Relaxed structures from a DFT study of the reaction C2H5* → C2H4 + H* at a full inhibitor layer of iodoethane (bound by EtI → C2H5* + I*; 1.7 per nm²) on bare TiN(100)

They can include metastable forms and reference structures, such as a clean host or a free molecule. Learned potentials proposed many of the starting structures, and made any amorphous part.

A slab (C4H11I3N80Ti80), relaxed in r2SCAN+rVV10 with the first 80 atoms held:
178
Lattice="13.3585 0 0 0 13.3585 0 0 0 25" pbc="T T F"
N 0 0 6
N 6.679 0 6
Ti 4.676 0.668 6
Ti 11.355 0.668 6
N 2.672 1.336 6
N 9.351 1.336 6
Ti 0.668 2.004 6
Ti 7.347 2.004 6
N 5.343 2.672 6
N 12.023 2.672 6
Ti 3.34 3.34 6
Ti 10.019 3.34 6
N 1.336 4.008 6
N 8.015 4.008 6
Ti 6.011 4.676 6
Ti 12.691 4.676 6
N 4.008 5.343 6
N 10.687 5.343 6
Ti 2.004 6.011 6
Ti 8.683 6.011 6
N 0 6.679 6
N 6.679 6.679 6
Ti 4.676 7.347 6
Ti 11.355 7.347 6
N 2.672 8.015 6
N 9.351 8.015 6
Ti 0.668 8.683 6
Ti 7.347 8.683 6
N 5.343 9.351 6
N 12.023 9.351 6
Ti 3.34 10.019 6
Ti 10.019 10.019 6
N 1.336 10.687 6
N 8.015 10.687 6
Ti 6.011 11.355 6
Ti 12.691 11.355 6
N 4.008 12.023 6
N 10.687 12.023 6
Ti 2.004 12.691 6
Ti 8.683 12.691 6
Ti 0 0 8.112
Ti 6.679 0 8.112
N 4.676 0.668 8.112
N 11.355 0.668 8.112
Ti 2.672 1.336 8.112
Ti 9.351 1.336 8.112
N 0.668 2.004 8.112
N 7.347 2.004 8.112
Ti 5.343 2.672 8.112
Ti 12.023 2.672 8.112
N 3.34 3.34 8.112
N 10.019 3.34 8.112
Ti 1.336 4.008 8.112
Ti 8.015 4.008 8.112
N 6.011 4.676 8.112
N 12.691 4.676 8.112
Ti 4.008 5.343 8.112
Ti 10.687 5.343 8.112
N 2.004 6.011 8.112
N 8.683 6.011 8.112
Ti 0 6.679 8.112
Ti 6.679 6.679 8.112
N 4.676 7.347 8.112
N 11.355 7.347 8.112
Ti 2.672 8.015 8.112
Ti 9.351 8.015 8.112
N 0.668 8.683 8.112
N 7.347 8.683 8.112
Ti 5.343 9.351 8.112
Ti 12.023 9.351 8.112
N 3.34 10.019 8.112
N 10.019 10.019 8.112
Ti 1.336 10.687 8.112
Ti 8.015 10.687 8.112
N 6.011 11.355 8.112
N 12.691 11.355 8.112
Ti 4.008 12.023 8.112
Ti 10.687 12.023 8.112
N 2.004 12.691 8.112
N 8.683 12.691 8.112
N 6.68 0.001 10.246
Ti 11.343 0.64 10.222
Ti 4.657 0.653 10.216
N 2.668 1.338 10.248
N 9.351 1.337 10.245
Ti 0.678 2.028 10.224
Ti 7.349 2 10.229
N 5.335 2.678 10.244
N 12.024 2.674 10.245
Ti 10.018 3.343 10.229
Ti 3.302 3.352 10.228
N 1.34 4.013 10.248
N 8.016 4.006 10.243
Ti 6.029 4.706 10.22
Ti 12.742 4.694 10.222
N 10.693 5.341 10.249
Ti 1.979 6.019 10.239
Ti 8.663 6.016 10.218
N 0 6.681 10.233
Ti 11.379 7.335 10.23
Ti 4.653 7.356 10.233
N 2.673 8.013 10.241
N 9.358 8.018 10.245
Ti 0.695 8.645 10.233
Ti 7.336 8.654 10.227
N 5.341 9.352 10.249
Ti 3.335 10.012 10.232
Ti 10.027 10.041 10.221
N 8.008 10.682 10.246
Ti 5.987 11.365 10.223
Ti 12.677 11.351 10.228
Ti 2.028 12.685 10.243
Ti 8.705 12.688 10.223
N 0.008 0.001 10.25
N 4.003 5.346 10.252
N 6.669 6.684 10.264
N 12.03 9.344 10.251
N 1.331 10.682 10.253
N 4.005 12.016 10.266
N 10.689 12.02 10.259
Ti 5.353 2.67 12.224
Ti 12.022 2.673 12.229
Ti 8.012 4.01 12.248
Ti 4.02 5.348 12.245
Ti 10.681 5.344 12.24
Ti 9.34 8.011 12.238
Ti 8.028 10.691 12.238
Ti 13.345 13.342 12.244
N 4.678 0.693 12.313
N 11.359 0.683 12.329
Ti 2.668 1.332 12.269
Ti 9.351 1.33 12.251
N 0.653 1.996 12.329
N 3.356 3.347 12.334
N 6.005 4.66 12.324
N 8.698 6.007 12.333
N 11.338 7.349 12.35
N 4.656 7.353 12.335
N 0.662 8.681 12.319
N 7.351 8.696 12.342
Ti 5.347 9.354 12.253
Ti 12.01 9.357 12.251
N 3.345 10.021 12.316
N 10.013 10.003 12.337
Ti 1.346 10.688 12.268
N 6.034 11.346 12.308
N 12.705 11.343 12.335
N 8.668 12.693 12.333
Ti 6.666 13.355 12.252
N 7.344 2.004 12.383
N 10.023 3.34 12.383
N 12.687 4.664 12.354
N 2.013 6.01 12.366
Ti 6.693 6.676 12.426
Ti 13.342 6.675 12.446
Ti 4.018 12.037 12.426
Ti 10.687 12.021 12.423
N 1.993 12.693 12.37
Ti 1.345 3.997 12.558
Ti 2.672 8.02 12.57
H 13.269 6.696 14.182
H 1.928 1.501 14.615
C 2.586 8.386 14.645
H 1.789 10.432 14.559
C 1.495 3.652 14.65
H 3.351 2.536 14.899
H 0.456 3.604 15.006
H 3.61 8.615 14.968
H 0.583 9.163 14.956
C 2.281 2.431 15.1
H 1.917 4.57 15.08
H 2.308 7.423 15.094
C 1.621 9.471 15.093
I 6.651 6.586 15.164
I 10.736 12.07 15.165
I 4.407 12.156 15.15
H 1.75 9.756 16.142
H 2.191 2.216 16.17
